Calculated properties

At the DFT (PBEsol) level, BaAl₂ZrO₆ (space group P2₁/c) ((001) in-plane biaxial strain of +1.2%) shows a mean electron mass of 0.46 electron masses.
At the hybrid DFT (HSE06) level, MgPb4S5 (space group R-3m) shows a volume of 25 Å³ per atom.
At the HSE06+BSE level, ilmenite-type ZnTiO₃ ((0001) in-plane biaxial strain of +2%) shows a binding energy of the lowest direct exciton of 0.438 eV, an energy of the lowest bright exciton of 4.367 eV and a refractive index at 589 nm with excitons of 2.415.
According to r²SCAN-L, Sc₄C₃ (space group I4̄3d) ((110) in-plane biaxial strain of -2.4%) has an energy relative to the unstrained cell of 12.49 meV/atom and a mean in-plane stress, positive in tension of -6.032 GPa.
According to DFT (LDA), MoB (space group I41/amd) (at 2 GPa) has a density of states within about 0.2 eV of the Fermi level of 0.317 states/eV per atom.
At the DFT (PBEsol) level, Mn₂ZnAu₃ (space group Cmmm) shows an energy of formation of -0.1 eV per atom.
According to DFT (r2SCAN), NiAgCu₆ (space group Pmm2) ((010) in-plane biaxial strain of -1%) has a density of states within about 0.2 eV of the Fermi level of 0.387 states/eV per atom, an energy relative to the unstrained cell of 2.444 meV/atom and a mean in-plane stress, positive in tension of -3.263 GPa.
According to hybrid DFT (HSE06), Sr₂PtI (space group P2₁/m) (remark: doubtful: it includes the strain energy of another functional's geometry) has an energy of formation of -1.2 eV per atom.
According to r²SCAN+D4, C₆H₃F₃ (space group C2/c) (remark: doubtful) has a hole mass (harmonic mean over directions) of 7.209 m_e.
According to r²SCAN+D4, PI5 (space group P4/nmm) (at 4 GPa) (remark: doubtful) has a density of states within about 0.4 eV of the Fermi level of 0.544 states/eV per atom.
According to hybrid DFT (HSE06), MgZnPb (space group P6₃/mmc) (remark: without LO-TO splitting) has a top optical phonon of 230 cm⁻¹.
At the r²SCAN+rVV10 level, ReVS₂Se₂ (space group P6̄m2) (same cell size and shape as ZrVS₂Se₂) shows a density of states within about 0.2 eV of the Fermi level of 0.360 states/eV per atom, a spin polarisation near the Fermi level of 69.33 % and a largest spin moment on one atom of 1.453 μB.
At the DFT (r2SCAN) level, Ta3NbO10 (space group Cm) (-0.8% biaxial strain in the (001) plane) shows a volume of 14 Å³ per atom.
At the hybrid DFT (HSE06) level, TaCoGa2 (space group Cmcm) shows a bulk modulus of 189 GPa.
At the PBEsol+D3(BJ) level, Pb3Be3S2Se4 (space group Cm) (+1.5% uniaxial strain along [010]) shows an energy relative to the unstrained cell of 1.016 meV/atom and a uniaxial stress, positive in tension of 0.950 GPa.
According to HISS+SOC, Mg₃NbAu₄ (space group P4/mmm) has a density of states within about 0.2 eV of the Fermi level of 0.336 states/eV per atom.
According to DFT (LDA), MnBPb (space group P21/m) (spins up-down-up-down) has a net moment of 0.0 μB per atom.
At the DFT (PBEsol) level, NbMn₈Co₃ (space group P3m1) shows a volume of 11 Å³ per atom.
At the mBEEF level, Au₄SnGeSb₂ (space group Imma) (Imma configuration, 62% heteroatomic pairs) shows a calculated band gap of 0.0 eV.
At the DFT (r2SCAN) level, CoSnTe (space group P21/c) (on the lattice of RhSnTe) shows a median energy of the optical transitions of 1.726 eV.
At the rVV10 level, C₃H₆Cl₆Si₃ (space group P1̄) shows a calculated band gap of 5.1 eV.
According to HSE12s, Mo₃Hf₂Ta₃C₈ (space group P2/m) has a density of states within about 0.4 eV of the Fermi level of 0.253 states/eV per atom.
According to DFT (PBEsol), MgCd₂ZnTe₄ (space group Pmm2) (remark: doubtful) has a static permittivity of 11.
At the WC level, Tl₂CuNiCl₆ (space group P3̄m1) (remark: doubtful: it includes the strain energy of another functional's geometry) shows an energy of formation of -0.7 eV per atom.
At the DFT (PBEsol) level, Cs₂Na₂HgSb₂ (space group R3̄m) shows an energy of formation of -0.4 eV per atom.
According to DFT (LDA), Li₃AsO₄ (space group P4̄3n) ((001) in-plane biaxial strain of +3%) has a hole mass (harmonic mean over directions) of 1.744 m_e, an energy relative to the unstrained cell of 8.465 meV/atom and a mean in-plane stress, positive in tension of 4.309 GPa.
According to hybrid DFT (HSE06), CaCdMo₂O₈ (space group I4̄) (remark: doubtful: it includes the strain energy of another functional's geometry) has an energy of formation of -2.2 eV per atom.
At the r²SCAN+rVV10+SOC level, CaIr₂Sn₇ (space group I4/mmm) shows a density of states within about 0.2 eV of the Fermi level of 0.352 states/eV per atom.
At the r²SCAN+SOC level, AgHfNbC (space group P2/m) shows an energy of formation of -0.5 eV per atom.
According to DFT (PBEsol), Zr₂VCr₂N₅ (space group R3m) has a volume of 10 Å³ per atom.
At the DFT (r2SCAN) level, HgCu₄S₅ (space group I4̄) shows an energy of formation of -0.2 eV per atom.
At the vdW-DF2 level, TaMoCN (space group P3m1) (P3m1 configuration, 19% heteroatomic pairs) (remark: doubtful: it includes the strain energy of another functional's geometry) shows an energy of formation of -0.5 eV per atom.